DFT results

LAK on r2SCAN geometries predicts that an O atom (bonded to 1 In, 1 Ga and 2 Zn; 2.91 Å from the defect) at an O vacancy (charge 0; the missing O was bonded to 3 In and 1 Zn; nearest metals In at 1.4 Å, In at 2.0 Å, In at 2.7 Å, Zn at 2.7 Å and Ga at 3.1 Å) in InGaZnO4 quenched into the amorphous state at 3 K ps⁻¹ (remark: such values missed their lab check; a learned potential made the glass; it may ionize in a larger cell; the sign means little, as η is near 1) has a quadrupole coupling C_Q of ¹⁷O of 2.26 MHz.